* KNaGa2Te4 (I422), -1% uniaxial strain along [110]: GGA-PBEsol energy relative to the unstrained cell 0.338 meV/atom, uniaxial stress, positive in tension -0.374 GPa
* CuAlTi2O6 (R3, #146), (0001) biaxial strain, ε = -0.75%: GGA-PBEsol energy relative to the unstrained cell 1.491 meV/atom, mean in-plane stress, positive in tension -3.320 GPa
* NbFeCo3Cu3 (P-4m2), -3.6% uniaxial strain along [001]: PET-OMat-S (machine-learned potential) energy relative to the unstrained cell 5.760 meV/atom, uniaxial stress, positive in tension -4.163 GPa
* Zn6S5Se (P-4m2, #115), ε_[110] = +3%, uniaxial: r²SCAN (remark: doubtful: it includes the strain energy of another functional's geometry) energy relative to the unstrained cell 1.991 meV/atom
* B3 AlP, (111) biaxial strain, ε = +1%: GFN1-xTB (tight binding) energy relative to the unstrained cell 1.811 meV/atom, mean in-plane stress, positive in tension 1.351 GPa
* ordered Zr0.5Ti0.5Si2 (C2/m, #12), (010) biaxial strain, ε = -0.5%: PET-MAD-S 1.6 (machine-learned potential) energy relative to the unstrained cell 0.526 meV/atom, mean in-plane stress, positive in tension -1.096 GPa
* ordered Sn0.2Si0.8C (P3m1, #156), -3.6% (0001) biaxial strain, out-of-plane dimension fixed: GGA-PBEsol energy relative to the unstrained cell 51.67 meV/atom, mean in-plane stress, positive in tension -21.50 GPa
* MgCd2S3 (P63mc, #186), (10-10) biaxial strain, ε = -2%: GGA-PBE energy relative to the unstrained cell 5.270 meV/atom, mean in-plane stress, positive in tension -1.555 GPa
* wüstite (FeO), +2.25% [110]/[001] shear strain: PET-OMat-S (machine-learned potential) energy relative to the unstrained cell 0.758 meV/atom, shear stress 1.056 GPa
* Bi2S3, two-dimensional crystal, +6% uniaxial strain along the shortest lattice vector: PET-MAD-S 1.6 (machine-learned potential) energy relative to the unstrained cell 17.88 meV/atom, uniaxial stress, positive in tension 3.400 N/m
* Ga2TeSe (P-3m1), -2.4% uniaxial strain along [0001]: MACE-MPA-0+D3(BJ) (machine-learned potential) energy relative to the unstrained cell 2.242 meV/atom, uniaxial stress, positive in tension -1.085 GPa
* Ga3Al3As5Sb (P3m1, #156), (10-10) biaxial strain, ε = -3%: GGA-PBE energy relative to the unstrained cell 18.53 meV/atom, mean in-plane stress, positive in tension -4.104 GPa